Computed values

SevenNet-0 (machine-learned potential) gives the Hf-Mo compound Hf7Mo (space group P4/mmm) a second-order elastic constant C11 of 129.5 GPa, a second-order elastic constant C12 of 110.2 GPa, a second-order elastic constant C13 of 95.98 GPa, a second-order elastic constant C33 of 86.47 GPa and a second-order elastic constant C44 of 0.02 GPa.
MACE-MPA-0+D3(BJ) (machine-learned potential) predicts that LuNbO4 (lutetium niobium oxide) (space group I4_1/amd) has a second-order elastic constant C11 of 244.8 GPa, a second-order elastic constant C12 of 106.7 GPa, a second-order elastic constant C13 of 84.23 GPa, a second-order elastic constant C33 of 242.6 GPa and a second-order elastic constant C44 of -50.72 GPa.
PET-MAD-S 1.6 (machine-learned potential) predicts that CdNbF6 (cadmium niobium fluoride) (space group Fm-3m) (lattice parameters set to PbNbF6 values) has a second-order elastic constant C11 of 12.47 GPa, a second-order elastic constant C12 of -2.67 GPa and a second-order elastic constant C44 of -2.50 GPa.
r2SCAN predicts that ScAsS4 (space group I-4) (remark: doubtful: the cell is unstable against strain in DFT) has a second-order elastic constant C11 of 24.34 GPa, a second-order elastic constant C12 of 12.11 GPa, a second-order elastic constant C13 of 10.58 GPa, a second-order elastic constant C33 of 13.46 GPa and a second-order elastic constant C44 of 9.60 GPa.
MACE-MPA-0 (machine-learned potential) predicts that Pb2TaO4 (lead tantalum oxide) (space group I4/mmm) (remark: doubtful: the cell is unstable against strain in DFT) has a second-order elastic constant C11 of 225.2 GPa, a second-order elastic constant C12 of 73.05 GPa, a second-order elastic constant C13 of 74.54 GPa, a second-order elastic constant C33 of 143.1 GPa and a second-order elastic constant C44 of -20.82 GPa.
PBEsol predicts that the Ag-W compound AgW3 (space group Fm-3m) (remark: doubtful: the cell is unstable against strain in DFT) has a second-order elastic constant C11 of 167.2 GPa, a second-order elastic constant C12 of 316.9 GPa and a second-order elastic constant C44 of 128.6 GPa.
PBEsol predicts that the Ru-Ag compound RuAg (space group Pm-3m) (remark: doubtful: the cell is unstable against strain in DFT) has a second-order elastic constant C11 of 190.9 GPa, a second-order elastic constant C12 of 214.6 GPa and a second-order elastic constant C44 of 162.1 GPa.
r2SCAN gives Cu4N (space group Pm-3m) (on the lattice of Co4N) (remark: doubtful: two programs disagree under PBEsol) a second-order elastic constant C11 of 433.4 GPa.
PBEsol predicts that the Pb-Cd-Bi compound Pb2CdBi2 (space group I4/mmm) (remark: doubtful: the cell is unstable against strain in DFT) has a second-order elastic constant C11 of 20.02 GPa, a second-order elastic constant C12 of 31.04 GPa, a second-order elastic constant C13 of 33.44 GPa, a second-order elastic constant C33 of 63.22 GPa and a second-order elastic constant C44 of -21.80 GPa.
PBEsol gives CaTiH6 (calcium titanium hydride) (space group R-3m) (remark: doubtful: it relaxed to a cell whose proportions differ from the given one's by over 8%) a second-order elastic constant C11 of 59.14 GPa, a second-order elastic constant C12 of 22.60 GPa, a second-order elastic constant C13 of 25.96 GPa, a second-order elastic constant C33 of 179.0 GPa and a second-order elastic constant C44 of 11.41 GPa.
MACE-MPA-0 (machine-learned potential) predicts that Ca2Zr2N5 (calcium zirconium nitride) (space group P4/mmm) has a second-order elastic constant C11 of 131.2 GPa, a second-order elastic constant C12 of 138.9 GPa, a second-order elastic constant C13 of 90.00 GPa, a second-order elastic constant C33 of 161.8 GPa and a second-order elastic constant C44 of 32.52 GPa.
PET-OMat-S (machine-learned potential) predicts that Ti2Co (space group I4/mcm) (remark: doubtful: the cell is unstable against strain in DFT) has a second-order elastic constant C11 of 153.6 GPa, a second-order elastic constant C12 of 161.7 GPa, a second-order elastic constant C13 of 99.45 GPa, a second-order elastic constant C33 of 167.7 GPa and a second-order elastic constant C44 of 18.41 GPa.
r2SCAN gives TiCoNi2Ge2 (titanium cobalt nickel germanide) (space group P4mm) (remark: doubtful) a second-order elastic constant C11 of 146.0 GPa, a second-order elastic constant C12 of 183.6 GPa, a second-order elastic constant C13 of 113.4 GPa, a second-order elastic constant C33 of 285.5 GPa and a second-order elastic constant C44 of 34.63 GPa.
r2SCAN gives the Sc-Fe-Tl-Sn compound Sc2FeTl4Sn2 (space group I4/mmm) (remark: doubtful: the cell is unstable against strain in DFT) a second-order elastic constant C11 of 84.88 GPa, a second-order elastic constant C12 of 42.49 GPa, a second-order elastic constant C13 of 40.21 GPa, a second-order elastic constant C33 of 75.80 GPa and a second-order elastic constant C44 of -2.88 GPa.
MACE-MPA-0 (machine-learned potential) gives In2CN2O2 (space group P63/mmc) a second-order elastic constant C11 of 140.4 GPa, a second-order elastic constant C12 of 143.5 GPa, a second-order elastic constant C13 of 114.4 GPa, a second-order elastic constant C33 of 204.6 GPa and a second-order elastic constant C44 of 16.56 GPa.
MACE-MPA-0 (machine-learned potential) predicts that SrGa4Ge3 (strontium gallium germanide) (space group P4/mmm) (remark: doubtful: it relaxed to a cell whose proportions differ from the given one's by over 8%) has a second-order elastic constant C11 of 42.44 GPa, a second-order elastic constant C12 of 24.80 GPa, a second-order elastic constant C13 of 38.48 GPa, a second-order elastic constant C33 of 69.49 GPa and a second-order elastic constant C44 of -35.85 GPa.
MACE-MPA-0 (machine-learned potential) gives the Ag-Ni-Cu-Al compound AgNi3Cu3Al (space group R3m) a second-order elastic constant C11 of 238.9 GPa, a second-order elastic constant C12 of 105.2 GPa, a second-order elastic constant C13 of 79.12 GPa, a second-order elastic constant C33 of 245.3 GPa and a second-order elastic constant C44 of 26.61 GPa.
PET-MAD-S 1.6 (machine-learned potential) gives FrKNaAs (francium potassium sodium arsenide) (space group P-3m1) (remark: doubtful: it relaxed to a cell whose proportions differ from the given one's by over 8%) a second-order elastic constant C11 of 30.17 GPa, a second-order elastic constant C12 of 6.63 GPa, a second-order elastic constant C13 of 2.16 GPa, a second-order elastic constant C33 of 11.09 GPa and a second-order elastic constant C44 of 0.22 GPa.
r2SCAN gives CaLa2O4 (space group Fd-3m) (on the lattice of CaLu2O4) a second-order elastic constant C11 of 191.2 GPa, a second-order elastic constant C12 of 230.1 GPa and a second-order elastic constant C44 of 14.12 GPa.
SevenNet-l3i5 (machine-learned potential) gives hcp Li (space group P63/mmc) a second-order elastic constant C11 of 13.25 GPa, a second-order elastic constant C12 of 19.38 GPa, a second-order elastic constant C13 of 7.86 GPa, a second-order elastic constant C33 of 19.45 GPa and a second-order elastic constant C44 of 1.90 GPa.
MACE-MPA-0 (machine-learned potential) gives the Al-Pt-Au compound Al3PtAu2 (space group P4/mmm) (remark: doubtful: it relaxed to a cell whose proportions differ from the given one's by over 8%) a second-order elastic constant C11 of 103.9 GPa, a second-order elastic constant C12 of 138.1 GPa, a second-order elastic constant C13 of 123.7 GPa, a second-order elastic constant C33 of 154.9 GPa and a second-order elastic constant C44 of 23.40 GPa.